Computed values

Task: estimate the SCAN result for SiAl₂ in P-3m1.
Answer: E_f 0.18 eV atom⁻¹

Task: estimate the MACE-MPA-0 (machine-learned potential) result for Pt₂GeSi in P2₁/m (remark: without LO-TO splitting).
Answer: highest-frequency Γ mode without LO–TO splitting 352 cm^-1

Q: What does PBEsol give for Ni₃Al₄ in C2/m (-1% uniaxial strain along [010])?
A: The longest Al bond length in the first coordination shell is 2.483 Å.

Q: What does CHGNet 0.3.0 (machine-learned potential) give for Pb₂BiNbO₆ in Amm2 (-2% uniaxial strain along [001])?
A: The V/N is 18.2 A^3/atom.